Relaxed structures from a DFT study of P at the Σ13 (431)[-111] symmetric tilt grain boundary in fcc Cu

They can include metastable forms and reference structures, such as a clean host or a free molecule. Learned potentials proposed many of the starting structures, and made any amorphous part.

A slab (204 Cu and 1 P atoms), relaxed in r2SCAN with the first 30 atoms held:
205
Lattice="8.2576 5.2632 0 -2.0644 10.5264 0 0 0 36.46" pbc="T T F"
Cu -0.029 3.389 15.951
Cu 2.035 8.652 15.951
Cu 4.101 13.914 15.951
Cu 2.105 2.071 16.213
Cu 4.17 7.334 16.213
Cu 6.234 12.597 16.213
Cu 0.033 5.803 16.358
Cu 6.226 5.803 16.358
Cu 2.098 11.066 16.358
Cu -0.005 1.479 17.526
Cu 4.051 5.285 17.508
Cu 2.059 6.742 17.526
Cu -0.078 10.548 17.508
Cu 6.115 10.548 17.508
Cu 4.125 12.004 17.526
Cu 4.105 2.859 17.551
Cu 1.799 4.215 17.596
Cu -0.025 8.122 17.551
Cu 6.169 8.122 17.551
Cu 3.864 9.479 17.596
Cu 5.928 14.742 17.596
Cu 0.005 5.762 18.693
Cu 6.199 5.762 18.693
Cu 2.071 11.025 18.693
Cu 2.086 2.026 18.859
Cu 4.151 7.29 18.859
Cu 6.215 12.553 18.859
Cu -0.052 3.346 19.14
Cu 2.012 8.609 19.14
Cu 4.077 13.871 19.14
P 0.191 0.979 6.258
Cu 0.003 10.119 6.446
Cu 4.17 4.819 6.504
Cu 6.229 10.048 6.495
Cu -0.028 3.296 6.74
Cu 2.051 8.693 6.788
Cu 4.115 13.903 6.793
Cu 2.108 2.013 7.064
Cu 4.127 7.252 7.088
Cu 6.193 12.472 7.096
Cu 6.274 5.874 7.253
Cu 0.01 5.772 7.381
Cu 2.086 11.093 7.393
Cu 2.06 4.4 7.729
Cu 4.125 9.667 7.717
Cu 6.186 14.897 7.703
Cu -0.004 8.205 8.037
Cu 4.126 2.959 8.069
Cu 6.159 8.227 8.1
Cu 2.055 6.804 8.387
Cu 4.134 12.073 8.413
Cu 0.001 1.552 8.538
Cu 4.159 5.436 8.795
Cu 0.015 10.671 8.832
Cu 6.193 10.671 8.813
Cu 0.015 3.992 9.15
Cu 2.07 9.253 9.145
Cu 6.208 4.007 9.15
Cu 2.088 2.594 9.519
Cu 4.124 7.849 9.512
Cu 6.206 13.118 9.495
Cu 0.024 6.426 9.835
Cu 2.09 11.696 9.843
Cu 6.202 6.42 9.856
Cu 2.094 5.021 10.198
Cu 4.146 10.275 10.202
Cu 6.21 15.516 10.231
Cu 4.149 3.597 10.534
Cu 0.01 8.843 10.526
Cu 6.209 8.841 10.538
Cu 0.022 2.175 10.934
Cu 2.08 7.437 10.899
Cu 4.148 12.7 10.906
Cu 6.221 11.289 11.239
Cu 4.151 6.026 11.254
Cu 0.026 11.29 11.254
Cu 0.032 4.599 11.585
Cu 6.214 4.593 11.599
Cu 2.087 9.858 11.581
Cu 2.08 3.192 11.971
Cu 4.14 8.45 11.971
Cu 6.201 13.701 11.976
Cu 0.032 7.03 12.29
Cu 6.222 7.027 12.309
Cu 2.096 12.295 12.294
Cu 0.04 0.349 12.68
Cu 2.104 5.621 12.668
Cu 4.17 10.88 12.667
Cu 6.212 9.444 12.948
Cu 4.141 4.179 12.959
Cu 0.012 9.441 12.951
Cu 0.02 2.781 13.406
Cu 2.082 8.043 13.395
Cu 4.148 13.301 13.4
Cu 2.107 1.387 13.714
Cu 4.17 6.648 13.716
Cu 6.239 11.905 13.713
Cu 0.047 5.2 14.008
Cu 6.238 5.194 14.015
Cu 2.11 10.461 14.002
Cu 2.051 3.803 14.469
Cu 4.117 9.063 14.463
Cu 6.182 14.325 14.47
Cu 0.031 7.642 14.772
Cu 6.222 7.642 14.776
Cu 2.095 12.905 14.774
Cu 0.076 0.945 15.136
Cu 2.138 6.21 15.133
Cu 4.204 11.472 15.133
Cu 4.16 4.748 15.296
Cu 0.035 10.012 15.293
Cu 6.226 10.009 15.293
Cu 4.114 4.693 19.724
Cu -0.015 9.956 19.724
Cu 6.179 9.959 19.725
Cu 0.04 0.891 19.912
Cu 2.104 6.155 19.913
Cu 4.169 11.419 19.915
Cu 0.002 7.59 20.291
Cu 6.195 7.591 20.292
Cu 2.066 12.854 20.292
Cu 2.021 3.751 20.602
Cu 4.085 9.015 20.602
Cu 6.149 14.278 20.602
Cu 0.004 5.144 21.045
Cu 6.196 5.144 21.045
Cu 2.068 10.408 21.044
Cu 2.072 1.324 21.338
Cu 4.136 6.588 21.338
Cu 6.201 11.852 21.34
Cu -0.01 2.721 21.665
Cu 2.055 7.985 21.667
Cu 4.118 13.248 21.667
Cu 4.11 4.127 22.088
Cu -0.019 9.39 22.089
Cu 6.174 9.39 22.089
Cu 0.003 0.298 22.384
Cu 2.068 5.562 22.385
Cu 4.132 10.825 22.384
Cu -0.003 6.974 22.758
Cu 6.19 6.974 22.758
Cu 2.061 12.237 22.759
Cu 2.046 3.13 23.089
Cu 4.111 8.392 23.089
Cu 6.175 13.656 23.089
Cu -0.01 4.54 23.463
Cu 6.183 4.54 23.464
Cu 2.054 9.803 23.464
Cu 4.121 5.967 23.8
Cu -0.008 11.23 23.8
Cu 6.185 11.229 23.8
Cu -0.01 2.119 24.14
Cu 2.055 7.382 24.143
Cu 4.119 12.645 24.142
Cu 4.112 3.532 24.514
Cu -0.016 8.795 24.515
Cu 6.177 8.794 24.515
Cu 2.052 4.953 24.848
Cu 4.116 10.216 24.848
Cu 6.181 15.479 24.848
Cu -0.012 6.368 25.207
Cu 6.182 6.367 25.207
Cu 2.053 11.631 25.207
Cu 2.046 2.519 25.556
Cu 4.111 7.782 25.556
Cu 6.175 13.045 25.556
Cu -0.019 3.936 25.913
Cu 6.174 3.936 25.914
Cu 2.045 9.199 25.914
Cu 4.109 5.359 26.257
Cu -0.019 10.622 26.256
Cu 6.174 10.622 26.256
Cu -0.013 1.515 26.603
Cu 2.052 6.778 26.604
Cu 4.116 12.041 26.604
Cu 4.105 2.93 26.952
Cu -0.024 8.193 26.952
Cu 6.17 8.193 26.951
Cu 2.043 4.34 27.289
Cu 4.108 9.602 27.289
Cu 6.172 14.866 27.288
Cu -0.037 5.763 27.64
Cu 6.156 5.762 27.64
Cu 2.027 11.026 27.641
Cu 2.03 1.887 28.055
Cu 4.095 7.149 28.056
Cu 6.159 12.413 28.055
Cu -0.035 3.299 28.391
Cu 2.029 8.562 28.391
Cu 4.093 13.824 28.392
Cu 4.102 4.742 28.735
Cu -0.027 10.006 28.734
Cu 6.166 10.005 28.735
Cu -0.019 0.907 29.055
Cu 2.046 6.17 29.057
Cu 4.11 11.433 29.056
Cu -0.027 7.585 29.363
Cu 6.167 7.585 29.363
Cu 2.037 12.848 29.363
Cu 2.044 3.752 29.654
Cu 4.109 9.016 29.655
Cu 6.174 14.28 29.654
Cu 0.009 5.157 29.957
Cu 6.202 5.157 29.957
Cu 2.073 10.421 29.958

A slab (203 Cu and 1 P atoms), relaxed in r2SCAN with the first 30 atoms held:
204
Lattice="8.2576 5.2632 0 -2.0644 10.5264 0 0 0 36.46" pbc="T T F"
Cu -0.029 3.389 15.951
Cu 2.035 8.652 15.951
Cu 4.101 13.914 15.951
Cu 2.105 2.071 16.213
Cu 4.17 7.334 16.213
Cu 6.234 12.597 16.213
Cu 0.033 5.803 16.358
Cu 6.226 5.803 16.358
Cu 2.098 11.066 16.358
Cu -0.005 1.479 17.526
Cu 4.051 5.285 17.508
Cu 2.059 6.742 17.526
Cu -0.078 10.548 17.508
Cu 6.115 10.548 17.508
Cu 4.125 12.004 17.526
Cu 4.105 2.859 17.551
Cu 1.799 4.215 17.596
Cu -0.025 8.122 17.551
Cu 6.169 8.122 17.551
Cu 3.864 9.479 17.596
Cu 5.928 14.742 17.596
Cu 0.005 5.762 18.693
Cu 6.199 5.762 18.693
Cu 2.071 11.025 18.693
Cu 2.086 2.026 18.859
Cu 4.151 7.29 18.859
Cu 6.215 12.553 18.859
Cu -0.052 3.346 19.14
Cu 2.012 8.609 19.14
Cu 4.077 13.871 19.14
Cu 4.17 4.811 6.501
Cu 0.04 10.074 6.502
Cu 6.234 10.074 6.502
Cu 0.015 3.4 6.798
Cu 2.079 8.663 6.798
Cu 4.144 13.927 6.798
Cu 2.069 1.974 7.097
Cu 4.134 7.237 7.097
Cu 6.199 12.501 7.097
Cu 0.017 5.821 7.393
Cu 6.209 5.821 7.395
Cu 2.08 11.084 7.394
Cu 2.071 4.393 7.724
Cu 4.135 9.655 7.726
Cu 6.199 14.919 7.726
Cu 4.126 2.948 8.061
Cu -0.003 8.211 8.062
Cu 6.19 8.211 8.062
Cu -0.001 1.537 8.405
Cu 2.064 6.8 8.405
Cu 4.128 12.063 8.405
Cu 4.125 5.415 8.817
Cu -0.004 10.679 8.818
Cu 6.19 10.679 8.817
Cu 0.013 3.988 9.158
Cu 6.206 3.988 9.159
Cu 2.077 9.251 9.158
Cu 2.073 2.583 9.515
Cu 4.138 7.845 9.516
Cu 6.202 13.109 9.515
Cu 0.024 6.425 9.844
Cu 6.216 6.425 9.845
Cu 2.088 11.688 9.844
Cu 2.081 5.009 10.208
Cu 4.146 10.272 10.209
Cu 6.21 15.535 10.209
Cu 4.14 3.582 10.531
Cu 0.011 8.845 10.532
Cu 6.205 8.845 10.531
Cu 0.019 2.17 10.908
Cu 2.084 7.433 10.909
Cu 4.148 12.696 10.908
Cu 4.155 6.023 11.251
Cu 0.026 11.287 11.251
Cu 6.219 11.287 11.251
Cu 0.022 4.594 11.589
Cu 6.215 4.594 11.589
Cu 2.086 9.857 11.589
Cu 2.074 3.185 11.972
Cu 4.138 8.447 11.973
Cu 6.203 13.711 11.972
Cu 0.031 7.028 12.297
Cu 6.224 7.028 12.299
Cu 2.095 12.291 12.297
Cu 0.039 0.353 12.671
Cu 2.104 5.616 12.67
Cu 4.168 10.879 12.67
Cu 4.141 4.177 12.953
Cu 0.012 9.441 12.954
Cu 6.205 9.441 12.954
Cu 0.019 2.778 13.397
Cu 2.082 8.041 13.398
Cu 4.147 13.304 13.398
Cu 2.107 1.383 13.715
Cu 4.171 6.645 13.716
Cu 6.236 11.909 13.715
Cu 0.046 5.194 14.009
Cu 6.239 5.194 14.009
Cu 2.11 10.458 14.009
Cu 2.052 3.799 14.466
Cu 4.116 9.062 14.466
Cu 6.181 14.326 14.467
Cu 0.03 7.64 14.771
Cu 6.224 7.64 14.772
Cu 2.094 12.903 14.771
Cu 0.075 0.946 15.133
Cu 2.139 6.209 15.133
Cu 4.203 11.472 15.132
Cu 4.161 4.747 15.293
Cu 0.032 10.01 15.294
Cu 6.226 10.01 15.294
Cu 4.114 4.695 19.724
Cu -0.013 9.959 19.725
Cu 6.18 9.959 19.725
Cu 0.039 0.894 19.918
Cu 2.104 6.156 19.912
Cu 4.168 11.418 19.915
Cu 0.003 7.593 20.292
Cu 6.195 7.594 20.291
Cu 2.065 12.855 20.291
Cu 2.021 3.754 20.601
Cu 4.086 9.015 20.602
Cu 6.151 14.28 20.599
Cu 0.003 5.146 21.043
Cu 6.197 5.146 21.042
Cu 2.068 10.409 21.044
Cu 2.072 1.328 21.337
Cu 4.134 6.591 21.336
Cu 6.201 11.854 21.337
Cu -0.011 2.725 21.667
Cu 2.054 7.988 21.667
Cu 4.119 13.249 21.663
Cu 4.109 4.128 22.085
Cu -0.021 9.394 22.093
Cu 6.175 9.396 22.09
Cu 0.002 0.302 22.39
Cu 2.065 5.566 22.384
Cu 4.133 10.825 22.385
Cu -0.005 6.977 22.759
Cu 6.189 6.979 22.751
Cu 2.062 12.239 22.758
Cu 2.047 3.133 23.085
Cu 4.114 8.397 23.092
Cu 6.173 13.658 23.089
Cu -0.01 4.544 23.462
Cu 6.182 4.539 23.456
Cu 2.054 9.807 23.466
Cu 4.118 5.967 23.791
Cu -0.008 11.234 23.803
Cu 6.186 11.234 23.805
Cu -0.008 2.125 24.144
Cu 2.053 7.387 24.139
Cu 4.117 12.64 24.14
Cu 4.112 3.534 24.512
Cu -0.016 8.797 24.516
Cu 6.184 8.8 24.521
Cu 2.05 4.958 24.845
Cu 4.117 10.222 24.852
Cu 6.18 15.482 24.85
Cu -0.014 6.37 25.209
Cu 6.183 6.369 25.191
Cu 2.052 11.638 25.213
Cu 4.112 7.782 25.543
Cu 2.053 2.532 25.554
Cu 6.174 13.046 25.56
Cu -0.006 3.946 25.919
Cu 2.045 9.204 25.915
Cu 4.11 14.45 25.898
Cu 4.107 5.361 26.251
Cu -0.019 10.629 26.257
Cu 6.174 10.625 26.262
Cu -0.006 1.525 26.597
Cu 2.041 6.782 26.597
Cu 4.12 12.052 26.62
Cu 4.111 2.947 26.965
Cu -0.03 8.194 26.955
Cu 6.169 8.188 26.955
Cu 2.077 4.36 27.307
Cu 4.112 9.603 27.282
Cu 6.178 14.857 27.282
Cu -0.043 5.765 27.644
Cu 6.164 5.754 27.584
Cu 2.032 11.03 27.641
Cu 2.026 1.899 28.041
Cu 4.07 7.167 28.009
Cu 6.156 12.403 28.08
Cu -0.048 3.308 28.389
Cu 2.02 8.566 28.384
Cu 4.086 13.83 28.416
Cu -0.021 10.011 28.732
Cu 6.16 9.963 28.746
Cu 4.173 4.79 28.845
Cu 0.006 0.928 29.047
Cu 2.045 6.183 29.055
Cu 4.101 11.421 29.051
Cu 6.125 7.502 29.388
Cu -0.043 7.603 29.367
Cu 2.001 12.821 29.357
Cu 2.045 3.766 29.642
Cu 4.098 8.999 29.645
Cu 6.158 14.309 29.679
P 6.341 5.174 29.855
Cu 0.004 5.171 29.956
Cu 2.074 10.405 29.965

A slab (203 Cu and 1 P atoms), relaxed in r2SCAN with the first 30 atoms held:
204
Lattice="8.2576 5.2632 0 -2.0644 10.5264 0 0 0 36.46" pbc="T T F"
Cu -0.029 3.389 15.951
Cu 2.035 8.652 15.951
Cu 4.101 13.914 15.951
Cu 2.105 2.071 16.213
Cu 4.17 7.334 16.213
Cu 6.234 12.597 16.213
Cu 0.033 5.803 16.358
Cu 6.226 5.803 16.358
Cu 2.098 11.066 16.358
Cu -0.005 1.479 17.526
Cu 4.051 5.285 17.508
Cu 2.059 6.742 17.526
Cu -0.078 10.548 17.508
Cu 6.115 10.548 17.508
Cu 4.125 12.004 17.526
Cu 4.105 2.859 17.551
Cu 1.799 4.215 17.596
Cu -0.025 8.122 17.551
Cu 6.169 8.122 17.551
Cu 3.864 9.479 17.596
Cu 5.928 14.742 17.596
Cu 0.005 5.762 18.693
Cu 6.199 5.762 18.693
Cu 2.071 11.025 18.693
Cu 2.086 2.026 18.859
Cu 4.151 7.29 18.859
Cu 6.215 12.553 18.859
Cu -0.052 3.346 19.14
Cu 2.012 8.609 19.14
Cu 4.077 13.871 19.14
Cu 4.171 4.811 6.501
Cu 0.043 10.075 6.502
Cu 6.236 10.074 6.501
Cu 0.017 3.402 6.797
Cu 2.081 8.665 6.798
Cu 4.144 13.927 6.798
Cu 2.071 1.975 7.097
Cu 4.135 7.238 7.098
Cu 6.199 12.501 7.097
Cu 0.017 5.821 7.395
Cu 6.21 5.821 7.395
Cu 2.082 11.086 7.394
Cu 2.071 4.394 7.726
Cu 4.137 9.657 7.724
Cu 6.2 14.919 7.725
Cu 4.127 2.949 8.062
Cu -0.002 8.211 8.062
Cu 6.192 8.211 8.061
Cu 0.001 1.538 8.405
Cu 2.065 6.801 8.406
Cu 4.13 12.064 8.406
Cu 4.126 5.416 8.818
Cu -0.002 10.68 8.818
Cu 6.191 10.679 8.818
Cu 0.014 3.988 9.158
Cu 6.207 3.989 9.158
Cu 2.078 9.252 9.158
Cu 2.074 2.583 9.515
Cu 4.139 7.847 9.515
Cu 6.203 13.109 9.515
Cu 0.024 6.426 9.845
Cu 6.218 6.426 9.845
Cu 2.089 11.689 9.845
Cu 2.082 5.009 10.209
Cu 4.147 10.273 10.209
Cu 6.211 15.536 10.208
Cu 4.141 3.583 10.531
Cu 0.012 8.846 10.531
Cu 6.206 8.846 10.531
Cu 0.02 2.171 10.908
Cu 2.084 7.434 10.908
Cu 4.149 12.697 10.909
Cu 4.155 6.024 11.251
Cu 0.027 11.287 11.252
Cu 6.22 11.287 11.251
Cu 0.023 4.595 11.589
Cu 6.216 4.595 11.589
Cu 2.087 9.858 11.588
Cu 2.075 3.185 11.973
Cu 4.139 8.448 11.972
Cu 6.204 13.711 11.971
Cu 0.032 7.028 12.299
Cu 6.225 7.028 12.299
Cu 2.096 12.292 12.299
Cu 0.04 0.354 12.669
Cu 2.104 5.617 12.67
Cu 4.169 10.88 12.67
Cu 4.142 4.179 12.953
Cu 0.012 9.441 12.955
Cu 6.206 9.441 12.953
Cu 0.019 2.778 13.397
Cu 2.083 8.041 13.398
Cu 4.148 13.305 13.398
Cu 2.108 1.383 13.716
Cu 4.172 6.646 13.715
Cu 6.236 11.91 13.716
Cu 0.047 5.195 14.01
Cu 6.24 5.195 14.009
Cu 2.111 10.458 14.009
Cu 2.053 3.8 14.465
Cu 4.117 9.063 14.466
Cu 6.181 14.326 14.466
Cu 0.03 7.64 14.773
Cu 6.223 7.641 14.772
Cu 2.095 12.904 14.772
Cu 0.074 0.947 15.131
Cu 2.14 6.209 15.132
Cu 4.204 11.472 15.133
Cu 4.162 4.748 15.293
Cu 0.032 10.01 15.294
Cu 6.226 10.011 15.294
Cu 4.115 4.693 19.727
Cu -0.014 9.955 19.724
Cu 6.18 9.956 19.722
Cu 0.04 0.891 19.914
Cu 2.104 6.156 19.915
Cu 4.171 11.419 19.913
Cu 0.002 7.589 20.297
Cu 6.195 7.591 20.292
Cu 2.066 12.854 20.294
Cu 2.022 3.753 20.598
Cu 4.086 9.017 20.599
Cu 6.15 14.278 20.602
Cu 0.004 5.146 21.043
Cu 6.197 5.145 21.042
Cu 2.069 10.409 21.044
Cu 2.072 1.324 21.337
Cu 4.135 6.589 21.335
Cu 6.201 11.851 21.338
Cu -0.009 2.721 21.662
Cu 2.054 7.988 21.666
Cu 4.118 13.249 21.667
Cu 4.108 4.128 22.093
Cu -0.018 9.389 22.09
Cu 6.174 9.392 22.086
Cu 0.003 0.297 22.384
Cu 2.067 5.565 22.385
Cu 4.132 10.828 22.386
Cu 0 6.976 22.768
Cu 6.19 6.975 22.754
Cu 2.059 12.239 22.763
Cu 2.046 3.128 23.083
Cu 4.111 8.395 23.084
Cu 6.177 13.653 23.091
Cu -0.009 4.539 23.456
Cu 6.182 4.54 23.464
Cu 2.055 9.805 23.468
Cu 4.122 5.969 23.798
Cu -0.009 11.224 23.804
Cu 6.187 11.23 23.8
Cu -0.011 2.116 24.137
Cu 2.059 7.387 24.146
Cu 4.12 12.647 24.143
Cu 4.109 3.532 24.521
Cu -0.013 8.799 24.525
Cu 6.178 8.797 24.51
Cu 2.055 4.951 24.845
Cu 4.118 10.217 24.847
Cu 6.181 15.474 24.845
Cu -0.009 6.362 25.209
Cu 6.183 6.37 25.203
Cu 2.055 11.631 25.213
Cu 2.046 2.509 25.551
Cu 4.12 7.792 25.551
Cu 6.179 13.042 25.56
Cu -0.018 3.934 25.901
Cu 6.176 3.937 25.913
Cu 2.049 9.209 25.922
Cu 4.113 5.364 26.251
Cu -0.016 10.633 26.279
Cu 6.175 10.619 26.257
Cu -0.015 1.502 26.595
Cu 2.053 6.784 26.596
Cu 4.119 12.038 26.604
Cu 4.116 2.923 26.949
Cu -0.018 8.186 26.954
Cu 6.189 8.203 26.956
Cu 2.043 4.341 27.263
Cu 4.114 9.616 27.294
Cu 6.176 14.852 27.287
Cu -0.047 5.76 27.64
Cu 6.144 5.757 27.639
Cu 2.021 11.044 27.66
Cu 4.103 7.173 28.027
Cu 2.019 1.904 28.092
Cu 6.149 12.407 28.054
Cu -0.016 3.273 28.386
Cu 2.024 8.558 28.398
Cu 4.079 13.819 28.396
Cu 4.101 4.76 28.748
Cu -0.03 9.992 28.736
Cu 6.191 10.018 28.766
Cu -0.042 0.863 29.033
Cu 2.073 6.181 29.045
Cu 4.086 11.451 29.066
Cu -0.036 7.55 29.363
Cu 6.165 7.58 29.351
Cu 1.987 12.883 29.43
P 2.108 3.823 29.573
Cu 4.113 9.023 29.649
Cu 6.169 14.255 29.658
Cu 0.128 5.076 29.962
Cu 6.205 5.148 29.961
Cu 2.07 10.421 29.963
